Calculated properties

When a complex of phosphorus incorporated on the carbon sublattice and vanadium incorporated on the silicon sublattice in 4H-CSi (4H polytype, charge 0, spin 1, on the quasi-cubic site of C and the quasi-cubic site of Si, about C3v symmetry, nucleus: Si with 4 C at 1.84 to 1.90 Å, 3.17 Å from the atom with the most spin, mean of 6 alike) is calculated with DD-PBE0 on HSE06 geometries (remark: the isotropic part lacks core polarization), the ²⁹Si isotropic hyperfine coupling constant is -6.60 MHz and the anisotropic part b of the silicon-29 hyperfine interaction (where A∥ = a + 2b) is -0.57 MHz.
We ran r²SCAN+rVV10//rev-vdW-DF2 on SiH4(ads) → SiH3(ads) + H(ads) on WSi2(112) (tetragonal, Si termination, W precoverage 18.5 nm⁻²) (1.24 nm² cell) (remark: the same calculation in rev-vdW-DF2 missed its lab check on clean surfaces' barriers; the surface itself rearranges; the layer rearranges into a higher form than its reference, and a lower one may exist; the layer is metastable; only an estimate, as no saddle converged; it binds differently on the clean surface) and found that its transition-state energy relative to that on the clean surface, both referenced to the gas phase is -2.85 eV.
We ran PBEsol ΔSCF on r²SCAN+rVV10 geometries on a Cl atom (bonded to Hf, and to Hf of the surface; accepting an H bond from N; one of 2 alike) of intact adsorbed HfCl4 on aminated m-HfO2(001) with 3.8 bridging NH2/nm² and 3.8 bridging OH/nm² (coverage 0.95 per nm²) (remark: its lab check passed, but had no case like this; the surface is metastable, as it has a lower form) and found that its Cl 2p3/2 core ionization energy (relative to the vacuum level of the surface with no adsorbate, calibrated using one experimental peak) is 203.14 eV.
When SiH3N(CH3)2* → SiH2N(CH3)2* + H* on Ni/Si-terminated NiSi(111) with 1.9 acac per nm² (1.54 nm² cell, acac: acetylacetonate) is calculated with r²SCAN+rVV10//rev-vdW-DF2 (remark: the same calculation in rev-vdW-DF2 missed its lab check on clean surfaces' barriers; an adsorbed state may be short-lived; the saddle has no imaginary mode on a rigid slab), the intrinsic activation energy of the surface step, from the adsorbed reactant is 0.25 eV.
When an O atom (bonded to 4 Zn; 2.81 Å from the defect) at an O vacancy with one H 2.5 Å away (charge -1; as H on metal; the missing O was bonded to 1 In and 3 Zn; the metals nearest to the vacant site are Zn at 1.5 Å, Zn at 1.7 Å, In at 2.1 Å, Zn at 2.1 Å and Zn at 3.1 Å) in amorphous In-Zn oxide (In:Zn = 1:3) is calculated with r²SCAN (remark: such values missed their lab check; a learned potential made the glass; it may ionize in a larger cell; metals trap two of the electrons, and in HSE06 such forms are almost never as stable as charge +1), the ¹⁷O quadrupolar coupling constant C_Q is 2.68 MHz and the electric field gradient asymmetry parameter is 0.41.
We ran harmonic transition-state theory on r²SCAN+rVV10//rev-vdW-DF2 on *IrF6 → *IrF5 + *F on CO*-precovered Ir(211), 7.3 CO* nm⁻² (1.09 nm² cell) (remark: the same calculation in rev-vdW-DF2 missed its lab check on clean surfaces' barriers; the layer has a lower arrangement that the search missed; the barrier may be too high, as the path starts above the reactants' lowest state; the layer rearranges into a higher form than its reference, and a lower one may exist; any barrier to entering the layer is left out; may be too fast, as any rise to the separated fragments isn't counted) and found that its log₁₀ of the reaction probability per gas-surface collision at 300 °C, without blocking by the layer is 0.0.
When N on Si's site near the interface of pseudomorphic Si0.75Ge0.25 on Si(001) (2.4 Å into the Si0.75Ge0.25 from interface 1, at a site bonded to 4 Si) is calculated with HSE (remark: one site in one model; shallow levels aren't counted), the equilibrium charge state with EF = E_VBM of Si0.75Ge0.25 is 1 e and the thermodynamically stable charge state at EF = E_CBM in Si0.75Ge0.25 is -1 e.
We ran r²SCAN on Ta-site Pt in amorphous Ru37Ta37N26 (mean over sites) (remark: not checked against measurements; a learned potential made the glass; only 2 sites gave a value; sites were chosen for an easy hop of the host's atom) and found that its attractive interaction energy with a neighbouring Ta vacancy (negative if repulsive) is -0.27 eV, its activation barrier for a jump into an adjacent vacant Ta site is 0.78 eV and its vacancy-hop activation energy relative to Ta self-diffusion (migration barrier difference minus binding energy) is -0.46 eV.
We ran ωB97X-D3(BJ) on an intermediate in the gas-phase ligand metathesis MoH(O)2Br + BH3 → MoH2(O)2 + BH2Br (singlet, whose only reacting bonds are the old Mo-Br and the new Mo-H, off the path) and found that its relative entropy at 298 K and 1 bar (vs. separated reactants) is -132.5 J/(mol K), its d(O–B) of the additional bond between the reactants is 1.35 Å, its Mayer bond order for the additional inter-reactant O-B bond is 1.15 and its Hirshfeld fragment charge (first reactant) is -0.06 e.
When the reaction O-H* + O-SnCl3* → (O)2SnCl2* + HCl (later ligand exchange; following O-H* + SnCl4 → O-SnCl3* + HCl; the grafted Sn is bonded to one O and one OH of the surface) on amorphous SiO2 surface with an OH density of 4.1 nm⁻² (1.45 nm² cell) is calculated with transition-state theory on RPBE//r²SCAN+rVV10 (remark: r2SCAN+rVV10 missed its lab check on barriers; one patch of a glass that a learned potential made), the log10[k(100 °C)/s⁻¹] is 0.9, the log10[k(200 °C)/s⁻¹] is 3.3, the log10[k(300 °C)/s⁻¹] is 4.8 and the log10[k(400 °C)/s⁻¹] is 5.9.
We ran r²SCAN molecular dynamics on the Ga PKA in GaN (space group P63mc) (wurtzite structure, bonded to 4 N, 192-atom cell at 0 K, kicked along [-0.7 1 -0.3 0.12], 50° from pointing at a bonded neighbour, on a line that passes 0.8 Å from the Ga atom 3.1 Å ahead) and found that its largest single-atom E_kin excluding the struck atom, following a recoil of 32.6 eV is 7.3 eV and its largest single-atom E_kin excluding the struck atom, following a recoil of 35.7 eV is 8.1 eV.
We ran r²SCAN on interstitial-type O defect near the boundary of non-crystalline HfO2 on non-crystalline In2O3 (6.9 Å into the amorphous In2O3 from interface 1, bonded to 2 O at charge +2, bonded to 4 In at charge -2, Fermi level at the VBM of amorphous In2O3, against O2 molecules) (remark: one site in one model; its depth differs with its charge; not checked against measurements) and found that its E_form(q = +2) is -0.48 eV, its E_form(q = +1) is 0.06 eV, its E_form(q = -1) is 2.13 eV and its E_form(q = -2) is 2.77 eV.